First-principles data

With RPBE//rev-vdW-DF2, we obtain for the reaction CH2N* → CH2* + N* on Ru(10-15) an activation barrier from the adsorbed reactant of 0.86 eV.

With r2SCAN+rVV10//rev-vdW-DF2, we obtain for the reaction Mo(CH3NCH2)(N(CH3)2)3* → Mo(N(CH3)2)3* + CH3NCH2* on Mo(321) (remark: the same calculation in rev-vdW-DF2 missed its lab check) an activation barrier from the adsorbed reactant of 0.36 eV.

With rev-vdW-DF2, we obtain for the reaction MoCpN* → Mo(Cp)* + N* on Mo/N-terminated β-Mo2N(001) (remark: this method missed its lab check) an activation barrier from the adsorbed reactant of 0.58 eV.

Calculations on the reaction SiCl2N(C(CH3)(NCH3))(CH3)* → Me-amd* + SiCl2* on Si-terminated MnP-type RhSi(011) (axes b < a < c) (Me-amd: N,N'-dimethylacetamidinate) with optB88-vdW//rev-vdW-DF2 (remark: the same calculation in rev-vdW-DF2 missed its lab check) yield an activation barrier from the adsorbed reactant of 0.58 eV.

With RPBE//rev-vdW-DF2, we obtain for CH3CHCH* → CH3CCH* + H* on the Si-terminated tetragonal MoSi2(112) surface (remark: the surface itself rearranges; the saddle is mainly another motion than the bond's breaking) an activation barrier from the adsorbed reactant of 1.92 eV.

Calculations on the reaction Pt(CH3)* → Pt(CH2)* + H* on Si-terminated PtSi(011) (axes b < a < c) with optB88-vdW//rev-vdW-DF2 (remark: the same calculation in rev-vdW-DF2 missed its lab check; the barrier may be too low, as DFT didn't follow the whole path) yield an activation barrier from the adsorbed reactant of 0.87 eV.

With r2SCAN+rVV10//rev-vdW-DF2, we obtain for the reaction PF2O* → PF2* + O* on Rh(211) (remark: the same calculation in rev-vdW-DF2 missed its lab check; the slab's lower magnetic state isn't used) an activation barrier from the adsorbed reactant of 0.95 eV.

Calculations on the reaction CH3NH2* → CH2NH2* + H* on N-terminated ε-TaN(10-11) with optB88-vdW//rev-vdW-DF2 (remark: the same calculation in rev-vdW-DF2 missed its lab check) yield an activation barrier from the adsorbed reactant of 1.00 eV and an energy of the transition state relative to the gas-phase reactant of -0.93 eV.